The (11-20) surface of CdBe4S3Se2 [R3m] (7.2 Å film) was studied in hybrid DFT (HSE06), where its E_vac − E_VBM equals 6.6 eV.
the fluorite cadmium fluoride (110) surface (9.5 Å thick film) was studied in r2SCAN+D3(BJ), where its E_vac − E_VBM equals 7.6 eV. In the lab, CdF2 (Fm-3m) shows an ionisation energy of 11.7 eV (photoemission threshold, UPS).
Within MS2, the antifluorite lithium selenide (110) surface (8.5 Å thick film) is found to have an E_vac − E_VBM of 5.4 eV.
Within DFT (r2SCAN), a 2D slab of GeSb₂Te₄ (GST124) [R3m] (number of layers: 2) (remark: doubtful) is found to have an E_vac − E_VBM of 4.2 eV.
A sheet of MnBr2 was studied in DFT-PBE, where its E_vac − E_VBM equals 6.0 eV.
A 2D slab of WSTe [R3m] (1-layer) was studied in optB88-vdW (remark: doubtful), where its E_vac − E_VBM equals 4.3 eV.
the AlGaO₃ (0001) surface [R3̄] (17.7 Å thick film) was studied in HSE06@PBE, where its E_vac − E_VBM equals 7.9 eV.
The (010) surface of PbSiGe2 [Cm] (4.2 Å film) was studied in DFT (LDA), where its E_vac − E_VBM equals 4.8 eV.
Within HSEsol, a 2D slab of β-indium monoselenide [P6₃/mmc] (number of layers: 2) is found to have an E_vac − E_VBM of 6.2 eV.
Within HSE06@PBE, the (010) surface of InGaPAs [Cm] (6.2 Å film) is found to have an E_vac − E_VBM of 5.7 eV.
the chalcopyrite silver aluminum telluride (110) surface (6.6 Å thick film) was studied in PBEsol+D3(BJ), where its E_vac − E_VBM equals 5.3 eV.
A (11-20) film of ScInN2 (about 7 Å thick, with Y for the outermost Sc) was studied in HSEsol, where its E_vac − E_VBM equals 4.8 eV.